r²SCAN gives Gd3Sc5O12 [Ia-3d] a bulk elastic modulus of 145 GPa.
r²SCAN predicts that ScAl3O6 [P2_1/c] has a cell volume per atom of 10.5 A^3/atom.